Calculated properties

SrCu<sub>2</sub>O<sub>3</sub> (space group Cmmm, #65), -2% biaxial strain in the (001) plane
functional: PBE
calculated band gap: 0.00 eV

SnSi<sub>3</sub>CGe<sub>3</sub> (space group Cm, #8)
functional: B3PW91
calculated band gap: 1.04 eV